ordered Hf0.5Ti1.5N (Amm2), (010) surface, 13.9 Å film by DFT (PBEsol) => density of states within about 0.2 eV of the Fermi energy 0.690 states/eV per atom
TiSi, (100) film, about 10 Å thick by DFT-LDA => density of states within about 0.2 eV of the Fermi energy 0.582 states/eV per atom
HfIn (Pnma), (010) surface, 8.2 Å film by DFT (PBEsol) => density of states within about 0.2 eV of the Fermi energy 1.051 states/eV per atom
Zr3CN2 (Immm), (001) surface, 19.5 Å film by DFT (PBE) => density of states within about 0.2 eV of the Fermi energy 0.299 states/eV per atom